DFT results

## S5Sc8Se (Immm)
MACE-MPA-0 (machine-learned potential) results
heat of formation: -1.56 eV atom⁻¹

## Cd2HgS2Te6Zn5 (Amm2)
DFT-PBEsol results
heat of formation: -0.41 eV atom⁻¹

## GeNi2Si3Y4 (Cm)
WC results
remark: doubtful: it includes the strain energy of another functional's geometry
heat of formation: -0.89 eV atom⁻¹

## Mg2STe (I-42d)
DFT-HSE06 results
remark: doubtful: it includes the strain energy of another functional's geometry
heat of formation: -1.28 eV atom⁻¹

## Ge2Sc7Te2 (Imm2)
DFT-r2SCAN results
heat of formation: -0.93 eV atom⁻¹

## MnAlB (C2/m)
PET-OMat-S (machine-learned potential) results
heat of formation: -0.31 eV atom⁻¹

## Au2Cu2SnSb (I4mm)
DFT-PBEsol results
heat of formation: -0.08 eV atom⁻¹

## CsSeTeTi (Cc)
SevenNet-0 (machine-learned potential) results
heat of formation: -1.14 eV atom⁻¹